1. the transition state for diffusion of H into the Pd(111) surface, the most weakly bound atom of an adsorbed layer of 15.1 H atoms/nm² (9 per cell), with the others left on the surface, between its most stable site on the surface and that up to 2.15 Å deep: rev-vdW-DF2 frozen-host vibration frequency of the hydrogen atom for the softer of its two modes transverse to the path 1497 cm-1, H vibrational frequency (higher of two transverse modes, frozen lattice) 1503 cm-1
2. Co2MoB4 (Immm): DFT-r2SCAN (remark: not checked against measurements) specific Sharvin conductance, (111) plane 0.572 ×10¹⁵ S/m², orientation-averaged ballistic conductance per unit area 0.513 ×10¹⁵ S/m²
3. amorphous indium zinc oxide with an atomic In:Zn ratio of 1:1, O atom (bonded to 3 In at 2.11 to 2.14 Å), pristine, quenched model 6: DFT-r2SCAN (remark: such values missed their lab check; a learned potential made the glass) ¹⁷O quadrupolar coupling constant C_Q 4.13 MHz, EFG asymmetry parameter η 0.67
4. aqueous [Cu(CH5N)(H2O)5]²⁺/[Cu(CH5N)(H2O)3]⁺ couple with release of 2 H2O, ligand, in any protonation state: methylamine: ωB97M-V/C-PCM//B3LYP-D4 with no outer waters and a literature proton hydration energy (remark: the same calculation in ωB97M-V/SMD missed its lab check) E⁰ vs. standard hydrogen electrode 0.83 V
5. rearranged form of amorphous Al2O3 with F, recoil ejection of AlF from the surface, kick along the outward normal to the group AlF as a whole with ligands that it shared with its neighbours, which has 3 Al-O and 1 F-Al bonds to the surface and whose Al lies 2.74 Å below the highest atom, 1.11 nm² cell at 0 K: PBEsol on r2SCAN geometries (remark: not checked against measurements; a learned potential made the glass) energy to remove a neutral AlF fragment to infinity without any relaxation 12.79 eV
6. Mo2C (Pbcn), vacancy-mediated migration of Ga, on the Mo site, paired with a V_Mo, axes a < c < b: DFT-r2SCAN (remark: this method missed its lab check) E_a for diffusion at constant c_v 2.43 eV
7. Mo (Im-3m), cleavage along a (100) plane doped with Pd at Mo sites, 2.52 Pd atoms/nm² (1 per 4 primitive surface cells), charge-neutral supercell, cleaved between atomic layers 1.58 Å apart: DFT-r2SCAN (remark: r2SCAN probably overstates the clean faces' magnetism) unrelaxed W_sep at large separation 6.560 J/m²
8. Cl/α-cristobalite SiO2(101) at a coverage of 4.9 nm⁻², etch step (*O)3SiCl + HF(g) + NH3(g) → (*O)2SiClF + *OH + NH3(g) (HF breaking the Si-O back bond, with NH3 as the proton's relay), 1.63 nm² slab model: HSE06-D3(BJ)//r2SCAN+rVV10 with a ωB97M-V cluster correction (remark: not checked against measurements) combined adsorption energy E_ads of both molecules in the pre-reaction complex (negative if favourable) -0.87 eV, overall reaction energy (isolated reactants to isolated products) 0.20 eV, adsorbed product complex energy with respect to the isolated reactants -0.39 eV
9. TiC (Fm-3m), vacancy-mediated migration of Sb, substitutional on the C site, paired with V_C: PBEsol on r2SCAN geometries (remark: not checked against measurements; activation energies built on it missed their lab check) 3D migration barrier 2.90 eV, highest saddle-point energy for solute jumps, relative to the most stable solute–vacancy pair 1.92 eV
10. baddeleyite (ZrO2), Te substituting for O (TeO), charge +1, spin 1/2, on the O site with 3 Zr at a mean 2.09 Å, about C1 symmetry, nucleus: O with 4 Zr at 2.09 to 2.38 Å, 2.87 Å from the atom with the most spin: r2SCAN on HSE06 geometries (remark: this charge is never the stable one; in a test radical the isotropic part was over 25% off the all-electron value) ¹⁷O A_iso -9.02 MHz, uniaxial hyperfine constant b of the oxygen-17 nucleus (A∥ = a + 2b) -1.99 MHz
11. V_O + H near the interface of amorphous HfO2 on single-layer MoS2, d_int = 1.1 Å (in a-HfO2, from interface #1): HISS (remark: one site in one model; one charge is only metastable; the passivant doesn't stay bonded at the defect; includes a wider rearrangement of the stack; the same calculation in HSE06 missed its lab check) +3/+2 transition energy above the valence-band top of single-layer MoS2 6.60 eV, +3/+1 transition energy above the valence-band top of single-layer MoS2 2.51 eV, +2/+1 transition energy above the valence-band top of single-layer MoS2 -1.58 eV
12. Ta-for-Ti substitution at the (131) twin boundary of C54-TiSi2, 1.37 nm⁻² solute, setting a < b < c: PBEsol + Landauer transport (remark: the same calculation in r2SCAN missed its lab check on pure metals' clean boundaries; the solute hardly binds there; the solute's site lies off the boundary plane; may not be converged) excess specific resistance relative to the clean boundary 0.040 fΩ m², specific resistance (resistance × area) 1.96 fΩ m², mean electron reflection probability 54.9 %, area-normalized Landauer conductance 0.2808 ×10¹⁵ S/m²
13. C (Fd-3m), Si–Be defect pair (SiC–BeC), charge -1, spin 1/2, about C3v symmetry, nucleus: C with 3 C at 1.51 to 1.53 Å and 1 Be at 1.61 Å, 2.51 Å from the atom with the most spin, mean of 3 alike: DFT-HSE06 A_iso(¹³C) 19.1 MHz, b(¹³C) (where A∥ = a + 2b) 7.65 MHz, N↑ − N↓ in the atom's Voronoi cell 0.061 electrons, N_s↑ − N_s↓ in the atom's PAW sphere 0.004 electrons, p-projected spin magnetization within the atom's PAW sphere 0.036 electrons
14. the gas-phase protolysis Pt(CH3)2(cod) + CH3SH → Pt(CH3S)(CH3)(cod) + CH4, cod: 1,5-cyclooctadiene: r2SCAN-D4//ωB97X-D3(BJ) (remark: the same calculation in ωB97M-V missed its lab check on activation energies) enthalpy of activation at 298 K (singlet pathway, from separated reactants) 84.9 kJ/mol
15. oxidation of the Si–Ge bond in SiH(OH)2-GeH3 (a cluster model of SiGe) by aqueous H2O2 in the presence of F⁻, 3 additional explicit water molecules, 1 M preassociated etchant, stepwise oxidation: PBE0-D3(BJ)/SMD//B3LYP-D4 (remark: this method missed its lab check) reactant-complex free energy at 25 °C, referenced to the free reactants 1.5 kJ/mol, free energy of the Si–F bond-forming transition state TS1 relative to the isolated reactants at 25 °C 36.3 kJ/mol, relative free energy ΔG of the adduct IM1 at 25 °C (separated reactants taken as zero) 25.7 kJ/mol, ΔG(IM2) relative to isolated reactants (bond cleaved, new group on central atom, T = 25 °C) -5.7 kJ/mol, Gibbs energy of the third transition state relative to the separated reactants (Ge-O forms, O-O breaks and 2 H transfers, 25 °C) 42.9 kJ/mol, relative Gibbs energy of the post-reaction complex (25 °C, separated reactants as zero) -452.0 kJ/mol
16. InP, P–P defect pair (PIn–PIn), charge -1, spin 1/2, about C1 symmetry, nucleus: In with 4 P at 2.56 to 2.57 Å, 4.45 Å from the atom with the most spin: PBEsol on HSE06 geometries (remark: this charge is never the stable one; the isotropic part lacks core polarization) isotropic hyperfine coupling constant a_iso for ¹¹⁵In 109 MHz, anisotropic ¹¹⁵In hyperfine interaction constant b (A∥ = a + 2b) 7.50 MHz
17. gaseous Ir(Me-amd)(C2H4), name: (N,N'-dimethylacetamidinato)(ethylene)iridium: G0W0@ωB97X-D3(BJ)//ωB97X-D3(BJ) (remark: not checked against measurements) IE of occupied level 7, numbered from the top with degenerate levels merged 11.3 eV, IE of occupied level 8, numbered from the top with degenerate levels merged 11.9 eV, IE of occupied level 9, numbered from the top with degenerate levels merged 12.1 eV, IE of occupied level 10, numbered from the top with degenerate levels merged 12.1 eV, IE of occupied level 11, numbered from the top with degenerate levels merged 13.7 eV, IE of occupied level 12, numbered from the top with degenerate levels merged 14.3 eV
18. amorphous mixed oxide of indium, gallium and zinc in the atomic proportions 2:3:1, Zn atom (bonded to 5 O; 2.76 Å from the defect) at an O vacancy holding two H (charge +2; as one H on metal and a hydroxyl; the missing O was bonded to 1 In and 2 Ga; nearest metals Ga at 1.9 Å, In at 2.1 Å, Ga at 2.5 Å, In at 3.1 Å and Ga at 3.5 Å): LAK on r2SCAN geometries (remark: such values missed their lab check; a learned potential made the glass; the sign means little, as η is near 1) ⁶⁷Zn NQCC (C_Q) 17.2 MHz
19. OH-terminated monoclinic HfO2(001) (7.6 bridging OH nm⁻²), band of the Hf-O stretch of O bonded to two Hf (mixed with the antisymmetric Hf-O stretch of O bonded to three Hf; skeletal bend at Hf bonded to Cl and four O; one mode per cell) at the reacting site after the step O-H* + (O)2HfCl2* → (O)3HfCl* + HCl (earlier: HfCl4 binds at O-H and loses Cl as HCl, then the grafted group loses Cl as HCl to another O-H; one surface proton had also moved), A_cell = 1.1 nm²: DFT-PBEsol (remark: not checked against measurements; the product may have lower forms; less sure, as it couples to atoms that were held) infrared intensity per cell for polarization perpendicular to the surface 26 km/mol
20. decomposition of Si3H8* to SiH3SiHSiH3* + H* over Co/Si-terminated CoSi(100) in the presence of coadsorbed CO (3.4 nm⁻²), lateral cell area: 1.17 nm²: harmonic transition-state theory on rev-vdW-DF2 (remark: this method missed its lab check on clean surfaces' barriers; it may split as it lands; the barrier may be too low, as DFT didn't follow the whole path) log10 of the forward rate constant in s⁻¹ at 200 °C 12.6, log10 of the forward rate constant in s⁻¹ at 300 °C 12.9, log10 of the forward rate constant in s⁻¹ at 400 °C 13.1
21. amorphous In-Ga-Zn oxide (In:Ga:Zn = 10:1:1), O atom (bonded to 3 In and 1 Zn; 3.08 Å from the defect) at an O vacancy (charge +2; the missing O was bonded to 3 In and 1 Zn; nearest metals In at 2.0 Å, Zn at 2.2 Å, In at 2.2 Å, In at 2.9 Å and Zn at 3.1 Å): HSE06 on r2SCAN geometries (remark: such values missed their lab check; a learned potential made the glass; includes a lasting rearrangement of the glass) ¹⁷O quadrupolar coupling constant C_Q 1.20 MHz
22. 1L-SiTe in the SnS-type phase, lowest of a structure search in a 3×1 supercell, clamped to the polar lattice, symmetry P1: r2SCAN+rVV10 (remark: not checked against measurements; only roughly relaxed, and may have returned to the polar or another known form) magnitude of the potential step across it 0.18 V, thickness d (outermost atomic plane to outermost atomic plane) 4.56 Å
23. pristine aluminum (111) substrate, Cl atom (bonded to Al of the surface) of the adsorbed product of the step WCl5 → WCl4* + Cl*, adsorbate coverage of 0.91 per nm²: r2SCAN ΔSCF on r2SCAN+rVV10 geometries (remark: its lab check passed, but had no case like this; the product may have lower forms) binding energy of the Cl 2p3/2 photoemission line (zero at the Fermi level, calibrated using one measured line) 197.99 eV
24. amorphous Ga-Zn oxide (Ga:Zn = 1:2), O atom (of a hydroxyl; neighbours Zn at 1.94 Å (which has 4 O), Zn at 2.11 Å (4 O); H at 0.974 Å; 0.97 Å from the defect) at interstitial H (charge -1; as a hydroxyl; nearest metals Zn at 2.4 Å, Ga at 2.6 Å, Zn at 2.6 Å, Ga at 2.6 Å and Zn at 3.0 Å): HSE06 ΔSCF on r2SCAN geometries (remark: a learned potential made the glass; metals trap two of the electrons, and in HSE06 such forms are almost never as stable as charge +1; without the cell's charged background, about 0.2 eV higher per unit of positive charge) ΔE_B(O 1s) with respect to the pristine-film O average 0.02 eV